r2SCAN+rVV10 run on a shorted capacitor of polar (Pca21) Hf0.5Zr0.5O2 (001) between Si-ended CoSi2(001) electrodes, 8 cation planes thick, ordered alloy, fluorite-type CoSi2 strained to fit the film, abrupt single-domain model, polarization counted from cubic fluorite, with 1/2 O added for each outermost cation at its top interface, polarized toward the top interface (remark: not checked against measurements; the electrode is strained by up to 5.1%) finished: film-center-to-bulk ratio of out-of-plane polarization = 93 %
r2SCAN+rVV10 run on short-circuited TiN(111)/Hf0.5Zr0.5O2(001)/TiN(111) capacitor with a polar Pca2_1 film and Ti-terminated electrodes, 8 cation planes thick, ordered alloy, rock-salt TiN strained to fit the film, abrupt single-domain model, polarization counted from cubic fluorite, with Hf in place of all the outermost cations at its top interface, polarized away from the top interface (remark: not checked against measurements; the film became distorted at an interface) finished: film-center-to-bulk ratio of out-of-plane polarization = 93 %
r2SCAN+rVV10 run on a shorted capacitor of polar (Pca21) Hf0.5Zr0.5O2 (001) between Ta-ended TaN(111) electrodes, 8 cation planes thick, ordered alloy, rock-salt TaN strained to fit the film, abrupt single-domain model, polarization counted from cubic fluorite, with 1/2 O added for each outermost cation at its top interface, polarized toward the top interface (remark: not checked against measurements; an electrode reconstructed) finished: film-center-to-bulk ratio of out-of-plane polarization = 101 %